Simulation summary

We ran r²SCAN on monoclinic Co₃O₄Rb₂ (C2/c, no. 15) and found that its maximum spin magnetic moment on a single atom is 2.540 μ_B.

We ran GGA-PBE on rhombohedral ordered Na₀.₅Li₀.₅NbO₃ (R3, no. 146) and found that its volume is 11.8 Å³ per atom.